## LaAg2Ga2 (space group I4/mmm)
HSE06 results
calculated energy band gap: 0.00 eV

## rhombohedral aluminium monoselenide (space group R-3m)
evGW0@PBEsol results
calculated energy band gap: 2.39 eV

## Na2ZnSnS4 (space group I-42m)
r2SCAN results
calculated energy band gap: 1.84 eV
observed: Na2ZnSnS4 (tetragonal, I-4): band gap 3.1 eV

## tetragonal Pb2Fe2OS2F2 (space group I4/mmm), (001)-plane biaxial strain: -3%, cell clamped out of plane
PBEsol results
calculated energy band gap: 0.00 eV

## hexagonal LaCuAs (space group P-6m2)
vdW-DF-C09 results
calculated energy band gap: 0.00 eV

## rhombohedral vanadium(IV) sulfide (space group R-3m), with the lattice vectors of NbS2
PBEsol+DMFT results
calculated energy band gap: 0.00 eV

## rhombohedral BiGaSe3 (space group R3m)
vdW-DF3-opt1 results
calculated energy band gap: 0.21 eV

## thortveitite (Sc2Si2O7) (space group C2/m), +2.4% biaxial strain in the (001) plane
HSE06 results
calculated energy band gap: 6.22 eV

## TiAl2 (space group P63/mmc)
HSE06 results
calculated energy band gap: 0.00 eV

## monoclinic CaBiSe3 (space group C2/m), with the lattice vectors of BaBiSe3
DD-PBE0+SOC results
calculated energy band gap: 1.16 eV

## NaCsTa2S4 (space group P-3m1)
PBEsol results
calculated energy band gap: 0.00 eV

## HgCd3Se4 (space group P-43m)
PBEsol results
remark: doubtful: the gap is so narrow that the bands may be crossed or inverted
calculated energy band gap: 0.08 eV

## hexagonal SrZnGa4 (space group P6/mmm)
HISS results
calculated energy band gap: 0.00 eV

## cubic Ba4Po3S (space group Pm-3m)
DD-r²SCANH results
calculated energy band gap: 2.81 eV

## SrMgAg5 (space group I-4m2), +0.75% uniaxial strain along [001]
PBEsol results
calculated energy band gap: 0.00 eV

## Hf3Rh6ZnGa2 (space group Immm)
HSE12 results
calculated energy band gap: 0.00 eV

## orthorhombic ZnGaNO (space group Pmc21), with the lattice vectors of ZnAlNO
SCAN results
calculated energy band gap: 1.90 eV

## InAl3P2As2 (space group R3m), at 2 GPa
DD-PBE0 results
calculated energy band gap: 1.90 eV

## orthorhombic Zn5S4Se (space group Imm2)
RS-DDH results
calculated energy band gap: 3.16 eV

## PbSO (space group P21212)
HSE12 results
calculated energy band gap: 0.00 eV

## cubic LaNiSb (space group F-43m), with the lattice vectors of LuNiSb
HSE06 results
calculated energy band gap: 0.84 eV

## LiAgGa2Te4 (space group I-4), +2.4% uniaxial strain along [110]
HSE06 results
calculated energy band gap: 1.87 eV

## ScIn3O6 (space group R3), on the lattice of YIn3O6
DD-RSH-CAM results
calculated energy band gap: 4.33 eV

## tetragonal RbZnP (space group P4/nmm)
LDA results
calculated energy band gap: 0.00 eV

## cubic K2LiAlF6 (space group Fm-3m)
r²SCANh results
calculated energy band gap: 10.02 eV

## monoclinic calcium dioxide (space group C2/c), -1.5% (001) biaxial strain
GW (G0W0@r²SCAN) results
calculated energy band gap: 6.25 eV

## tetragonal MgZnTe2 (space group P-4m2), +1% (100) biaxial strain
DD-RSH-CAM results
calculated energy band gap: 2.65 eV

## InAlN2 (space group R-3m)
SCAN results
calculated energy band gap: 2.43 eV
observed: Al0.5In0.5N (alloy, wurtzite, P63mc): optical gap 2.56 eV (film, sputtered on sapphire, degenerate n-type 10^20-10^21 cm-3, Burstein-Moss shifted)

## tetragonal Mg3Y4Al (space group P4/mmm)
HISS results
calculated energy band gap: 0.00 eV

## cubic MgYCu2 (space group Fm-3m)
SCAN results
calculated energy band gap: 0.00 eV

## trigonal TiMo5 (space group P-3m1)
HSE06 results
calculated energy band gap: 0.00 eV

## tetragonal Zn2SSe (space group P-4m2)
HSE12 results
calculated energy band gap: 3.04 eV